First-principles data

Q: What does r2SCAN+rVV10 give for Pca2₁ Hf0.5Zr0.5O2 with 6.25% Sc on cation sites and 3.12% F on anion sites (stress-free, one Hf15Zr15Sc2O62F2 SQS, monodomain, 1 = long axis, 3 = polarization direction with fluorite as the nonpolar reference) (remark: not checked against measurements)?
A: The elastic constant C44 is 91 GPa, the elastic constant C55 is 92 GPa and the elastic constant C66 is 129 GPa.

Q: What does r2SCAN+rVV10 give for polar o-ZrO2 co-doped on the cation sublattice with Ba (6.25%) and W (6.25%) (stress-free, one Zr28Ba2W2O64 SQS, monodomain, 1 = long axis, 3 = polarization direction with fluorite as the nonpolar reference) (remark: not checked against measurements)?
A: The elastic constant C44 is 63 GPa, the elastic constant C55 is 57 GPa and the elastic constant C66 is 85 GPa.

Q: What does DFT-HSE06 give for polar orthorhombic (Pca21) ZrO2 with Be on 6.25% of the cation sites and compensating vacancies on 3.12% of the O sites (stress-free, one Zr30Be2O62 SQS, monodomain, 1 = long axis, 3 = polarization direction with fluorite as the nonpolar reference) (remark: not checked against measurements)?
A: The elastic constant C44 is 75 GPa, the elastic constant C55 is 67 GPa and the elastic constant C66 is 100 GPa.

Q: What does DFT-PBEsol give for polar orthorhombic (Pca21) ZrO2 with Gd on 6.25% of the cation sites, Ga on 6.25% of the cation sites and compensating vacancies on 3.12% of the O sites (stress-free, one quasi-random Zr28Gd2Ga2O62 cell, single domain, axis 1 the long one and 3 along the polarization as counted from fluorite) (remark: not checked against measurements)?
A: The elastic constant C44 is 64 GPa, the elastic constant C55 is 48 GPa and the elastic constant C66 is 79 GPa.

Task: estimate the DFT-PBEsol result for Pca2_1 Hf0.5Zr0.5O2:Ca with 3.12% Ca on the cation sublattice and 1.56% compensating plus 3.12% uncompensated V_O on the O sublattice (stress-free, one Zr16Hf15CaO61 SQS, monodomain, 1 = long axis, 3 = polarization direction with fluorite as the nonpolar reference) (remark: not checked against measurements).
Answer: elastic constant C44 78 GPa, elastic constant C55 78 GPa and elastic constant C66 110 GPa

Task: estimate the DFT-PBEsol result for polar o-HfO2 co-doped on the cation sublattice with Al (6.25%) and Nb (6.25%) (biaxially strained (0%) (001) film, one Hf28Al2Nb2O64 special quasi-random supercell, monodomain state, direction 1 the long axis and direction 3 the polar axis, with P measured from fluorite) (remark: not checked against measurements).
Answer: elastic constant C44 85 GPa, elastic constant C55 78 GPa and elastic constant C66 118 GPa

Task: estimate the DFT-PBEsol result for polar orthorhombic (Pca21) HfO2 with La on 6.25% of the cation sites and compensating vacancies on 1.56% of the O sites (biaxially strained (-3%) (001) film, one Hf30La2O63 special quasi-random supercell, monodomain state, direction 1 the long axis and direction 3 the polar axis, with P measured from fluorite) (remark: not checked against measurements).
Answer: elastic constant C44 88 GPa, elastic constant C55 92 GPa and elastic constant C66 135 GPa

Q: What does DFT (LDA) give for polar orthorhombic (Pca21) HfO2 with Sr on 3.12% of the cation sites and compensating vacancies on 1.56% of the O sites (biaxially strained (-3%) (111) film, one Hf31SrO63 special quasi-random supercell, monodomain state, direction 1 the long axis and direction 3 the polar axis, with P measured from fluorite) (remark: not checked against measurements)?
A: The elastic constant C44 is 95 GPa, the elastic constant C55 is 103 GPa and the elastic constant C66 is 138 GPa.

Q: What does DFT (LDA) give for polar o-Hf0.5Zr0.5O2 co-doped on the cation sublattice with Lu (12.5%) and Nb (12.5%) (stress-free, one Hf12Zr12Lu4Nb4O64 SQS, monodomain, 1 = long axis, 3 = polarization direction with fluorite as the nonpolar reference) (remark: not checked against measurements)?
A: The elastic constant C44 is 87 GPa, the elastic constant C55 is 92 GPa and the elastic constant C66 is 132 GPa.

Q: What does DFT-HSE06 give for Hf0.5Zr0.5O2 (Pca2₁) doped with Ti at 12.5% of the cation sublattice (stress-free, one Hf14Zr14Ti4O64 SQS, monodomain, 1 = long axis, 3 = polarization direction with fluorite as the nonpolar reference) (remark: not checked against measurements)?
A: The elastic constant C44 is 85 GPa, the elastic constant C55 is 53 GPa and the elastic constant C66 is 108 GPa.

Task: estimate the DFT-r2SCAN result for polar o-Hf0.5Zr0.5O2 co-doped on the cation sublattice with In (12.5%) and Nb (12.5%) (stress-free, one Hf12Zr12In4Nb4O64 SQS, monodomain, 1 = long axis, 3 = polarization direction with fluorite as the nonpolar reference) (remark: not checked against measurements).
Answer: elastic constant C44 84 GPa, elastic constant C55 73 GPa and elastic constant C66 114 GPa

Task: estimate the DFT-r2SCAN result for Si-doped, O-deficient polar orthorhombic Pca2_1 HfO2 with Si on 3.12% of cation sites and uncompensated vacancies on 3.12% of O sites (stress-free, one Hf31SiO62 SQS, monodomain, 1 = long axis, 3 = polarization direction with fluorite as the nonpolar reference) (remark: not checked against measurements).
Answer: elastic constant C44 91 GPa, elastic constant C55 86 GPa and elastic constant C66 120 GPa

Task: estimate the DFT-PBEsol result for polar orthorhombic (Pca21) ZrO2 with Sr on 3.12% of the cation sites and compensating vacancies on 1.56% of the O sites (biaxially strained (+2%) (001) film, one Zr31SrO63 special quasi-random supercell, monodomain state, direction 1 the long axis and direction 3 the polar axis, with P measured from fluorite) (remark: not checked against measurements).
Answer: elastic constant C44 73 GPa, elastic constant C55 58 GPa and elastic constant C66 87 GPa

Task: estimate the DFT-r2SCAN result for polar orthorhombic (Pca21) Hf0.5Zr0.5O2 with La on 12.5% of the cation sites and compensating vacancies on 3.12% of the O sites (biaxially strained (+2%) (001) film, one Hf14Zr14La4O62 special quasi-random supercell, monodomain state, direction 1 the long axis and direction 3 the polar axis, with P measured from fluorite) (remark: not checked against measurements; the polar phase is strongly distorted).
Answer: elastic constant C44 65 GPa, elastic constant C55 35 GPa and elastic constant C66 54 GPa

Task: estimate the DFT-HSE06 result for polar orthorhombic (Pca21) HfO2 with Cd on 9.38% of the cation sites and compensating vacancies on 4.69% of the O sites (stress-free, one quasi-random Hf29Cd3O61 cell, single domain, axis 1 the long one and 3 along the polarization as counted from fluorite) (remark: not checked against measurements).
Answer: elastic constant C44 78 GPa, elastic constant C55 62 GPa and elastic constant C66 96 GPa

Task: estimate the DFT-r2SCAN result for aluminum- and cerium-doped Pca2_1 Hf0.5Zr0.5O2 with the two dopants on 6.25% and 3.12% of the cation sites respectively and 1.56% of the O sites vacant for charge compensation (stress-free, one Zr15Hf14Al2CeO63 SQS, monodomain, 1 = long axis, 3 = polarization direction with fluorite as the nonpolar reference) (remark: not checked against measurements).
Answer: elastic constant C44 81 GPa, elastic constant C55 65 GPa and elastic constant C66 107 GPa

Q: What does DFT-PBEsol give for polar orthorhombic (Pca21) Hf0.5Zr0.5O2 with Be on 3.12% of the cation sites and compensating vacancies on 1.56% of the O sites (biaxially strained (+2%) (001) film, one Zr16Hf15BeO63 special quasi-random supercell, monodomain state, direction 1 the long axis and direction 3 the polar axis, with P measured from fluorite) (remark: not checked against measurements)?
A: The elastic constant C44 is 76 GPa, the elastic constant C55 is 60 GPa and the elastic constant C66 is 91 GPa.

Q: What does DFT-PBEsol give for polar orthorhombic (Pca21) ZrO2 with Al on 6.25% of the cation sites and compensating vacancies on 1.56% of the O sites (biaxially strained (-1%) (001) film, one Zr30Al2O63 special quasi-random supercell, monodomain state, direction 1 the long axis and direction 3 the polar axis, with P measured from fluorite) (remark: not checked against measurements)?
A: The elastic constant C44 is 63 GPa, the elastic constant C55 is 57 GPa and the elastic constant C66 is 100 GPa.

Task: estimate the DFT-PBEsol result for gadolinium- and scandium-doped Pca2_1 HfO2 with the two dopants on 6.25% and 6.25% of the cation sites respectively and 3.12% of the O sites vacant for charge compensation (stress-free, one Hf28Gd2Sc2O62 SQS, monodomain, 1 = long axis, 3 = polarization direction with fluorite as the nonpolar reference) (remark: not checked against measurements).
Answer: elastic constant C44 77 GPa, elastic constant C55 73 GPa and elastic constant C66 105 GPa

Task: estimate the DFT-PBEsol result for ZrO2 (Pca2₁) doped with Ti at 12.5% of the cation sublattice (biaxially strained (0%) (111) film, one Zr28Ti4O64 special quasi-random supercell, monodomain state, direction 1 the long axis and direction 3 the polar axis, with P measured from fluorite) (remark: not checked against measurements).
Answer: elastic constant C44 75 GPa, elastic constant C55 68 GPa and elastic constant C66 111 GPa

Q: What does DFT-PBEsol give for ZrO2:Sr (Pca2₁, Sr on 6.25% of cation sites, 3.12% of O sites vacant for charge balance), dopants filling adjacent (010) cation planes in turn (mechanically free, Zr30Sr2O62 cell, monodomain, long axis as 1, polarization as 3, sign of P taken from the fluorite reference) (remark: not checked against measurements)?
A: The elastic constant C44 is 77 GPa, the elastic constant C55 is 65 GPa and the elastic constant C66 is 95 GPa.

Q: What does DFT-HSE06 give for polar orthorhombic (Pca21) ZrO2 with Al on 3.12% of the cation sites and F on 1.56% of the anion sites (stress-free, one quasi-random Zr31AlO63F cell, single domain, axis 1 the long one and 3 along the polarization as counted from fluorite) (remark: not checked against measurements)?
A: The elastic constant C44 is 86 GPa, the elastic constant C55 is 74 GPa and the elastic constant C66 is 112 GPa.

Q: What does r2SCAN+rVV10 give for polar orthorhombic (Pca21) HfO2 with Ca on 6.25% of the cation sites and compensating vacancies on 3.12% of the O sites (biaxially strained (+2%) (111) film, one Hf30Ca2O62 special quasi-random supercell, monodomain state, direction 1 the long axis and direction 3 the polar axis, with P measured from fluorite) (remark: not checked against measurements)?
A: The elastic constant C44 is 77 GPa, the elastic constant C55 is 59 GPa and the elastic constant C66 is 92 GPa.

Q: What does DFT-r2SCAN give for Hf0.5Zr0.5O2 (Pca2₁) doped with Sn at 6.25% of the cation sublattice (biaxially strained (0%) (001) film, one Hf15Zr15Sn2O64 special quasi-random supercell, monodomain state, direction 1 the long axis and direction 3 the polar axis, with P measured from fluorite) (remark: not checked against measurements)?
A: The elastic constant C44 is 90 GPa, the elastic constant C55 is 79 GPa and the elastic constant C66 is 124 GPa.